{"compound": "Nb3 Ni1 Se6", "space_group": "P6_322, #182", "system": "Co_Ni center, 1 in 4", "method": "BEEF-vdW", "remark": "not the ground state; doubtful: it includes the strain energy of another functional's geometry", "substitutional energy [eV]": 0.04}
{"compound": "Mo1 S3 Se1 V1", "space_group": "Pm, #6", "system": "2D sheet, 1 layer", "method": "r2SCAN+D3(BJ)-ATM", "formation energy [eV atom⁻¹]": -0.91}
{"compound": "(11-20)-oriented Au1 C2 Cr4 Ge1 surface", "space_group": "P-6m2, #187", "system": "4.3 Å film", "method": "DFT (PBEsol)", "calculated Eg [eV]": 0.00}
{"compound": "Ag2 Ge1 Hg1 S2 Te2", "space_group": "C2, #5", "method": "DFT (r2SCAN)", "average distance d_avg from Te to the 4 nearest atoms [Å]": 2.745, "average distance d_avg from S to the 4 nearest atoms [Å]": 2.535}
{"compound": "(001)-oriented Ba1 In1 Pd1 surface", "space_group": "C2/m, #12", "system": "5.7 Å film", "method": "DFT (r2SCAN)", "remark": "doubtful", "density of states N(E) averaged over approximately EF ± 0.2 eV [states/eV per atom]": 0.669}
{"compound": "TiSi3O8", "space_group": "Immm", "method": "DD-RSH-CAM", "calculated Eg [eV]": 5.25}
{"compound": "Zr3NbN3", "space_group": "Cmcm", "system": "(001) surface, 11.5 Å film", "method": "DFT (r2SCAN)", "average nearest-neighbor distance ⟨dNN⟩ [Å]": 2.195, "film thickness t from the outermost nuclear positions [Å]": 9.401, "minimum distance between any two atoms [Å]": 2.120}
{"compound": "ordered Hf0.25Ti0.75Zn", "space_group": "P4/mmm, #123", "system": "neutral Hf_Ti center (site 1 of 2), 32-atom cell, from the pure elements", "method": "DFT (LDA)", "remark": "doubtful: it includes the strain energy of another functional's geometry", "defect formation enthalpy ΔHf [eV]": -0.25}